DFT results

c-In2O3, (N_O–V_In) defect complex by HSE => M_tot (q = +4) 0 Bohr magnetons, M_tot (q = +2) 0 Bohr magnetons, M_tot (q = 0) 2 Bohr magnetons
α-quartz SiO2 in P3221, Zr on Si's site next to interstitial F by HSE (remark: Zr_Si–F_i(+1) can rearrange into a lower defect; Zr_Si–F_i can rearrange into a lower defect; the host may rearrange around Zr_Si–F_i(+1)) => M_tot (q = +1) 0 Bohr magnetons
wurtzite GaN, (Be_Ga–Be_Ga) defect complex by HSE (remark: the host may rearrange around Be_Ga–Be_Ga(+1)) => M_tot (q = +1) 1 Bohr magnetons
monoclinic HfO2 in P21/c, no. 14, (Al_Hf–La_Hf) defect complex by HSE (remark: the host may rearrange around Al_Hf–La_Hf(0)) => M_tot (q = 0) 0 Bohr magnetons
4H-SiC, (Al_Si–V_Si) defect complex by HSE (remark: Al_Si–v_Si(-4) may not be converged; Al_Si–v_Si can rearrange into a lower defect) => M_tot (q = -4) 1 Bohr magnetons
HfZrO4 in Pc, no. 7, O_i, ordered mixed crystal by HSE => M_tot (q = 0) 0 Bohr magnetons, M_tot (q = -2) 0 Bohr magnetons
baddeleyite (ZrO2), (Ca_Zr–Mg_Zr) defect complex by HSE (remark: the host may rearrange around Ca_Zr–Mg_Zr(0)) => M_tot (q = 0) 0 Bohr magnetons
diamond-cubic Ge in Fd-3m, no. 227, (Bi_Ge–Si_Ge) defect complex by HSE => M_tot (q = +1) 0 Bohr magnetons
alpha-Al2O3 in R-3c, vacancy of Al next to interstitial H by HSE (remark: the host may rearrange around v_Al–H_i(+1)) => M_tot (q = +1) 1 Bohr magnetons
ZrSiO4 in I41/amd, no. 141, (Al_Si–La_Zr) defect complex by HSE => M_tot (q = -1) 1 Bohr magnetons, M_tot (q = -2) 0 Bohr magnetons
rutile TiO2, (Al_Ti–V_O) defect complex by HSE (remark: sensitive to the host's soft mode) => M_tot (q = +2) 1 Bohr magnetons, M_tot (q = +1) 0 Bohr magnetons, M_tot (q = 0) 1 Bohr magnetons
diamond cubic Si, (Sb_Si–C_i) defect complex by HSE => M_tot (q = +2) 1 Bohr magnetons, M_tot (q = +1) 0 Bohr magnetons, M_tot (q = 0) 1 Bohr magnetons, M_tot (q = -1) 0 Bohr magnetons
monoclinic Ga2O3, (Si_Ga–O_i) defect complex by HSE => M_tot (q = +1) 0 Bohr magnetons, M_tot (q = -1) 0 Bohr magnetons
zinc-blende SiGe in F-43m, no. 216, (B_Ge–V_Ge) defect complex, ordered mixed crystal by HSE (remark: B_Ge–v_Ge(0) can rearrange into a lower defect) => M_tot (q = 0) 1 Bohr magnetons
B4 ZnO, (Ag_Zn–V_Zn) defect complex by HSE (remark: another spin is within 0.1 eV) => M_tot (q = +1) 2 Bohr magnetons
molybdenite (MoS2) in P63/mmc, no. 194, (F_S–Se_S) defect complex by HSE (remark: F_S–Se_S(0) has its parts in two layers) => M_tot (q = 0) 1 Bohr magnetons